Compound; Symmetry; Case; Functional; Result
LiYbAg2P2; P-3m1; -; PBEsol; "elastic constant C33 116.4 GPa; elastic constant C44 32.54 GPa; Poisson's ratio (Hill average) 0.311; longitudinal speed of sound in a polycrystal 4.132 km/s; transverse speed of sound in a polycrystal 2.162 km/s; elastic Debye temperature 281.5 K"
Ba2Pt4GeSb3; P-4m2, #115; +2.4% biaxial strain in the (110) plane; MACE-MPA-0 (machine-learned potential); "energy relative to the unstrained cell 6.915 meV/atom; mean in-plane stress, positive in tension 1.866 GPa"